Computed values

When the (100) surface of CoNiB2 [C2/m] (10.8 Å film) is calculated with PBE, the electronic density of states near the Fermi level (within about 0.2 eV) is 0.563 states/eV per atom.

We ran optB88-vdW on an atomically thin sheet of InGaSe2 [P63mc] (2L) (remark: doubtful) and found that its EA is 4.6 eV.

We ran r²SCAN on B_Si (site 1 of 3) in Ge3Si3N8 [Pm] (sublattice concentration 1/6) (remark: doubtful: it includes the strain energy of another functional's geometry) and found that its energy of substitution is 3.5 eV.

When an atomically thin sheet of CuAlAsI [R3m] (2L) is calculated with PBE+D3(BJ) (remark: doubtful), the electron work function is 4.4 eV.

When RuRhAl2 [P4/mmm] is calculated with r²SCAN, the volume per atom is 13 Å³/atom.

When neutral V_In in InGa3Se2S2 [P3m1] (32-atom supercell) is calculated with PBE+D3(BJ) (remark: doubtful), the net spin magnetic moment per cell is 0.331 μB and the max. atomic spin moment ms is 0.053 μB.

We ran r²SCAN+D3(BJ) on Hg2SeTe(1 1 0) [Pmc21] (film thickness 7.7 Å) and found that its EA is 4.4 eV.

We ran r²SCAN on the (11-20) surface of rhombohedral CsGeCl3 [R3m] (7.7 Å film) and found that its E_vac − E_VBM is 6.1 eV.

We ran PBEsol on Te substituting for Se in rock-salt CaSe [Fm-3m] (1 in 16) and found that its energy of substitution is 1.0 eV.

We ran SevenNet-l3i5 (machine-learned potential) on the (001) surface of rock-salt PbSe [Fm-3m] (6.2 Å film) and found that its surface energy σ is 0.1 J/m2.

When In_Ga (site 1 of 3) in Ga3YN4 [P3m1] (sublattice concentration 1/12) is calculated with PBEsol, the unit-cell parameter a is 3.334 Å, the c-axis length is 10.90 Å, the average nearest-neighbor distance at the 4-coordinate dopant site is 2.146 Å and the change in cell volume per atom is 2.039 %.

When AgCl(10-10) [P63mc] (film thickness 10.9 Å) is calculated with rSCAN, the EA is 4.8 eV. In experiments on AgCl (Fm-3m), the electron affinity is 3 eV.